Computed values

gas-phase dissociative ionization e⁻ + HfF(NMe2) → Hf(NMe2)⁺ + F + 2 e⁻
functional: r2SCAN-D4//ωB97X-D3(BJ)
remark: not checked against measurements
minimum energy thermochemically required for the reaction at 0 K: 12.61 eV

the gas-phase dissociative electron attachment e⁻ + SiH2(OH2) → SiH(OH2) + H⁻
functional: ωB97M-V//ωB97X-D3(BJ)
remark: not checked against measurements
minimum energy thermochemically required for the reaction at 0 K: 2.57 eV

HF + SiH(OH)2(SiH3) → SiF(OH)2(SiH3) + H2 (in water), 1 M in pure H2O, no dissociation, no explicit solvent waters
functional: ωB97M-V/SMD//B3LYP-D4
remark: checked against only a few measurements; the continuum hydrates HF too weakly
free energy of reaction ΔGr (T = 25 °C): -126.9 kJ/mol
electronic energy of reaction: -123.4 kJ/mol

reaction cyclo[CH(SiCl3)CHCHCHCH]* → cyclo[CH(SiCl2)CHCHCHCH]* + Cl* on Si-terminated hexagonal MoSi2(10-11)
functional: r2SCAN+rVV10//rev-vdW-DF2
remark: not checked against measurements
reaction energy E_rxn, non-interacting separate adsorbates: -1.07 eV

a-Si3N4 with 4.3 NH2/nm² and 4.3 NH/nm², reaction NH2* + iPrOH → OiPr* + NH3 (iPrOH = isopropanol), surface cell area 1.16 nm²
functional: HSE06-D3(BJ)//r2SCAN+rVV10
remark: not checked against measurements; its edge-sharing tetrahedra may be unusually reactive; one patch of a glass that a learned potential made; the slab has a lower form
ΔE_rxn (separated reactants → adsorbed products): -1.25 eV
reaction energy to the fully separated products, referenced to the separated reactants: -0.72 eV
reaction energy for desorption of the gaseous product: 0.53 eV

the gas-phase dissociative electron attachment e⁻ + i-C3F7I → CF3CFICF2⁻ (as loosely held pieces) + F, parent molecule: heptafluoro-2-iodopropane
functional: ωB97M-V//ωB97X-D3(BJ)
remark: not checked against measurements
minimum energy thermochemically required for the reaction at 0 K: 1.60 eV

the reaction NbI* → Nb* + I* on Si-terminated NbSi2(10-12)
functional: r2SCAN+rVV10//rev-vdW-DF2
remark: this method puts whole depositions too far uphill; the surface itself rearranges
reaction energy E_rxn, non-interacting separate adsorbates: 0.43 eV

clean TiN (100) facet, reaction RuCp2 → C10H9Ru* + H* (by C-H scission, with the H going to the surface's N; RuCp2 = bis(cyclopentadienyl)ruthenium) at a full inhibitor layer of butanethiol (bound by BuSH → C4H9S* + ½ H2; 5.6 per nm²), supercell area 1.78 nm², p_gas = 10 Pa
functional: transition-state theory on r2SCAN+rVV10
remark: not checked against measurements; from a constrained structure, not a true saddle; the inhibitors move aside, over an unknown barrier; the reference layer relaxed to a lower form; with estimated vibrations
log10(ν / s⁻¹) of the reaction out of the adsorbed state at 250 °C: 12.8
log10 of the surface reaction rate constant relative to the adsorbed state, k in s⁻¹, T = 250 °C: -50.2

low quartz (SiO2), O(i)-O(i) associate, defect charge +1, electron spin 1/2, point symmetry ~C2
functional: r2SCAN on HSE06 geometries
spin population summed over all O atoms: 0.99 electrons
spin population summed over all Si atoms: 0.01 electrons

hydrogenated amorphous silicon carbide (SiC:H) with 42% H (modelled as Si40C44H60), one CO2 molecule, at one cell's bottleneck, in a ring of 9 Si and 9 C atoms, centred 1.19 Å from the nearest atom of the undisturbed glass, closest contact C to H 1.90 Å
functional: PBE0-D3(BJ) on r2SCAN+rVV10 geometries
remark: not checked against measurements; the glass is a bond-switching model; for the intact gas, which may also react with the glass
permeation activation energy EP (maximum along the most favorable pathway through the glass, measured from the free gas): 2.06 eV
ETS − E_min for diffusion (TS: highest point of the easiest path through the glass, min: lowest-energy site): 1.93 eV

Zn-Zr co-doped h-BN-like GaN (4.17% Zn, 4.17% Zr of cation sites), constrained to be planar, stress-free, Ga44Zn2Zr2N48 SQS supercell, one configuration
functional: r2SCAN+rVV10
N effective coordination number: 3.5
mean interatomic distance from N to its bonded neighbors: 1.948 angstrom

SiHOC(CH3)(CHC(CH3)(O))* → SiH* + acac* on Ru(10-15), acac: acetylacetonate
functional: harmonic transition-state theory on RPBE//rev-vdW-DF2
remark: a bond is so stretched that an adsorbate may be little more than its pieces; the saddle has no imaginary mode on a rigid slab; a lower path, on which other bonds change too, may exist; the barrier may be far too high, as the path may not begin at the reactant's lowest pose; the saddle is mainly another motion than the bond's breaking
log10 of the forward rate coefficient in s⁻¹ at 200 °C: 1.4
log10 of the forward rate coefficient in s⁻¹ at 300 °C: 3.5
log10 of the forward rate coefficient in s⁻¹ at 400 °C: 4.9

α-Al2O3 (R-3c), point defect Zn(Al), lowest-energy configuration for each charge state
functional: hybrid DFT (HSE06)
remark: the supercell may bias an open shell's anisotropy; it may have changed its form; not checked against measurements
(0/-1) charge transition level above the VBM at +1.5% hydrostatic volume change: 1.011 eV
thermodynamic transition level ε(0/-1) relative to the valence band maximum under +2% biaxial strain in the (001) plane: 0.868 eV

ZrN (Fm-3m), interstitial W diffusion
functional: DFT (r2SCAN)
remark: not checked against measurements
3D migration barrier: 1.71 eV
dissolution energy of W at the rate-limiting saddle point (reference: bulk tungsten): 12.43 eV

interstitial Cl in amorphous In-Ga-Zn oxide (In:Ga:Zn = 1:3:6), at a site where it rests at charge -1 as a chloride ion, with Cl bonded to Zn at 2.43 Å, Ga at 2.51 Å, Zn at 2.79 Å, Fermi level at the conduction band minimum, against ½Cl2
functional: HISS
remark: a learned potential made the glass; not checked against measurements; one site in one model
energy of formation for charge state -1: -1.40 eV

amorphous InGaZnO4 with 6.9 OH per nm², N atom (in C8H25N4Sn; bonded to 2 C and Sn, and to Ga of the surface) of reacted Sn(NMe2)4 (turned into C8H25N4Sn (with H from the slab, on Ga and O)), coverage 0.86 per nm²
functional: HSE06 ΔSCF on r2SCAN+rVV10 geometries
remark: not checked against measurements; one small patch, and a learned potential made the glass; the surface is metastable, as it has a lower form; other products may be lower
N 1s CLS w.r.t. N coordinated to 2 C and 1 Sn in a free Sn(NMe2)4 molecule: 0.65 eV

clean (110)-oriented NiAl surface, surface Ni atom (bonded to 6 Al and 4 Ni, and to O of the adsorbate; 0.2 Å below the adsorbate-free surface's top heavy atom) beside reacted O3 (split into 3 × O (on Al and Ni)), surface concentration Γ = 1.08 nm⁻²
functional: r2SCAN on r2SCAN+rVV10 geometries
remark: other products may be lower
ground-state Bader charge of Ni: -1.18 e
Bader charge of Ni with the core hole (hole charge included): -0.58 e

6-cation-layer free-standing (001) slab of α-PbO2-structured SnO2 (Pbcn), orientation given in the axes of a 4.7 × 5.7 × 5.2 Å cell, both faces clean
functional: one-shot HSE06 on r2SCAN+rVV10 orbitals and geometries
remark: this method missed its lab check; the k-mesh can miss a band edge
mean bulk-based ionization potential (IP) of the top and bottom surfaces: 9.25 eV

breaking of the Ge-O bond in a cluster model of SiGe oxide, GeF3-OSiH3, on reaction with HF in the aqueous phase, with 3 extra explicit solvent waters and 1 molar etchant, a second alternative (associative) to the lowest-lying pathway found
functional: r2SCAN-D4/SMD//B3LYP-D4
remark: this method missed its lab check; rough, as a constrained structure stands in for a saddle
maximum Gibbs energy rise from the reactants or any minimum to a later transition state at 25 °C: 42.1 kJ/mol

amorphous InGaZnO_x (In/Ga/Zn molar ratio 1/3/2), Ga atom (bonded to 4 O; 3.05 Å from the defect) at an O vacancy holding two H (charge +2; as one H on metal and a hydroxyl; the missing O was bonded to 1 Ga and 3 Zn; nearest metals Ga at 1.7 Å, Zn at 2.1 Å, Zn at 2.2 Å, Zn at 2.7 Å and Ga at 3.0 Å)
functional: DFT (r2SCAN)
remark: such values missed their lab check; a learned potential made the glass; includes a lasting rearrangement of the glass
⁷¹Ga quadrupole coupling C_Q (eQV_zz/h): 8.4 MHz
quadrupolar asymmetry: 0.59

amorphous In-Ga-Zn oxide (In:Ga:Zn = 5:1:3), O atom (bonded to 3 In at 2.06 to 2.17 Å), defect-free, quenched sample 1
functional: r2SCAN with semicore states
remark: such values missed their lab check; a learned potential made the glass; the sign means little, as η is near 1
oxygen-17 quadrupolar coupling C_Q: 3.44 MHz

elementary step CH2CNH* + * → CH2CN* + H* on RuAl(100) with Al termination
functional: rev-vdW-DF2
TS N···H distance (bond cleavage): 1.74 angstrom
magnitude of the imaginary frequency at the transition state in the rigid-slab approximation: 869 cm-1
transition-state net Bader charge of the adsorbate: -1.96 e
zero-point energy contribution to the forward activation barrier: -0.21 eV

isolated H⁰–Ar⁰ atom pair, most stable electronic state found within the spin-unrestricted approach
functional: scalar-relativistic r2SCAN
net number of unpaired electrons at 1.2 Å: 1
net number of unpaired electrons at 1.3 Å: 1
net number of unpaired electrons at 1.4 Å: 1
net number of unpaired electrons at 1.5 Å: 1
net number of unpaired electrons at 1.6 Å: 1
net number of unpaired electrons at 1.8 Å: 1

c-[CH(SiI)CHCHCHCH] adsorbed on Mo3Si(110) with Si termination
functional: RPBE//rev-vdW-DF2
remark: the same calculation in rev-vdW-DF2 missed its lab check
formation energy relative to HI(g), SiH4(g), CH4(g) and H2(g): 5.75 eV